Simulation summary

Within PET-MAD-S 1.6 (machine-learned potential), NbIrB3 (Cmcm, No. 63) is found to have a formation energy of -0.52 eV/atom. Within HSE06, a (11-20) slab of Rb2MgFeH6 (P-3m1, No. 164) (d_slab = 6.0 Å) is found to have an ionization potential of 3.59 eV. Sb2STe2 (P2/m) was studied in HSE06+D3, where its volume equals 29.8 Å³/atom. A neutral Se interstitial in Mo4SSe6Te (P3m1, No. 156) (pure-element reservoirs, 48-atom supercell) was studied in LDA (remark: doubtful: it includes the strain energy of another functional's geometry), where its formation energy equals 1.55 eV. TiNi5 (F-43m, No. 216) was studied in HSE06, where its volume equals 11.4 Å³/atom. The (100) surface of Ru2CuO6 (P42/mnm) (4.5 Å film) was studied in HSE06 (remark: doubtful: it includes the strain energy of another functional's geometry), where its surface energy equals 0.93 J/m2. Si-site As (6-fold site) in Yb3Cu4Si4 (C2/m, No. 12) (substitution level 1/12) was studied in HSE06 (remark: doubtful: it includes the strain energy of another functional's geometry), where its substitution energy equals -1.23 eV. Within r2SCAN, Se-site Cl in PtBi2Se (R-3m, No. 166) (substitution level 1/7) is found to have a density of states within about 0.4 eV of the Fermi level of 0.475 states/eV per atom. Within HISS, FeTa2S6 (C2/m, No. 12) is found to have a magnetic moment of 0.22 μB/atom. A (1 1 0) slab of Mg2GeSiN4 (Pmn21, No. 31) (d_slab = 8.4 Å) was studied in PBEsol, where its ionization potential equals 4.59 eV. A neutral Ge vacancy (site 5 of 8) in SnGe8Si3 (Pm) (24-atom cell, from the pure elements) was studied in r2SCAN (remark: doubtful: a label or description may not fit the structure that was computed), where its formation energy equals 1.67 eV. A (0 0 1) slab of MnP-type iron arsenide (d_slab = 5.9 Å) was studied in PBEsol+SOC (remark: not the ground state), where its work function equals 4.92 eV. Within AM05, Tl2HgBr4 (C2/m, No. 12) (remark: doubtful: it relaxed to a cell whose proportions differ from the given one's by over 8%) is found to have a lowest optical phonon at the zone centre (negative if imaginary) of 29.86 cm⁻¹. Sc2MoAl3 (R-3m, No. 166) was studied in r2SCAN, where its density of states within about 0.4 eV of the Fermi level equals 0.667 states/eV per atom. Within WC, the (110) surface of Ta2WMn (P4/mmm) (4.4 Å film) (remark: doubtful: it includes the strain energy of another functional's geometry) is found to have a surface energy of 3.12 J/m2. La-site Hf in La2Pt3Ga4Al (P-4m2, No. 115) (substitution level 1/8) was studied in rev-vdW-DF2, where its density of states within about 0.4 eV of the Fermi level equals 0.534 states/eV per atom.